Compound & Space group & Case & Theory & Remark & Result \\
\hline
α-quartz silica & P3221 & native O interstitial, charge -1, C1 symmetry, atom: the defect's O, with 2 Si and 1 O as neighbours & HSE06 at r2SCAN's lattice & - & largest wavenumber from the one-atom partial Hessian (rest of the lattice frozen) 658 cm-1 \\
3C-silicon carbide & F-43m & vacancy–P defect pair (Vac_C–P_Si), 3C polytype, charge +2, C3v symmetry, atom: the defect's P, with 3 C as neighbours & PBEsol at r2SCAN's lattice & - & largest wavenumber from the one-atom partial Hessian (rest of the lattice frozen) 455 cm-1 \\
monoclinic hafnium oxide & P21/c & Sc–C defect pair (Sc_Hf–C_O), charge +3, at a 3-fold site of O, C1 symmetry, atom: the defect's C, with 2 O, 2 Hf and 1 Sc as neighbours & r2SCAN & - & largest wavenumber from the one-atom partial Hessian (rest of the lattice frozen) 1057 cm-1; Einstein wavenumber along the intermediate principal axis (all other atoms fixed) 832 cm-1; lowest vibrational wavenumber from the single-atom partial Hessian (all other atoms frozen) 574 cm-1 \\
diamond cubic silicon & - & Si–Ge defect pair (Si_i–Ge_Si), charge 0, Cs symmetry, atom: the defect's Si, with 4 Si and 1 Ge as neighbours & PBEsol at r2SCAN's lattice & - & highest single-atom vibrational wavenumber in a 64-site cell with one k-point and all other atoms frozen 356 cm-1 \\
beta-Si3N4 & P63/m & C on Si's site next to interstitial H, charge -1, Cs symmetry, atom: the defect's H, with 1 C as neighbours & r2SCAN & the defect has a further local mode, which wasn't calculated & largest wavenumber from the one-atom partial Hessian (rest of the lattice frozen) 2912 cm-1; Einstein wavenumber along the intermediate principal axis (all other atoms fixed) 1391 cm-1; lowest vibrational wavenumber from the single-atom partial Hessian (all other atoms frozen) 1351 cm-1 \\